DFT results

crystal	method	d_min(adatom–Ta) at the saddle point of the lowest-energy hopping path [Å]	saddle-point height over the outermost atom of the clean surface, lowest-energy hopping path [Å]	Bader charge at the transition state for the most favourable hop [e]	absolute Hirshfeld spin moment of the adatom at the saddle point of the easiest hop [μB]
single Pt atom adsorbed on the Ta(110) surface at a biaxial tensile strain of 1.5%	r2SCAN+rVV10	2.48	1.90	-1.03	0.00